At the r2SCAN+rVV10 level, CO2 in P42/mnm (remark: doubtful: it includes the strain energy of another functional's geometry) shows a relative energy E_rel (reference: Pa-3 structure) of 8.45 meV/atom.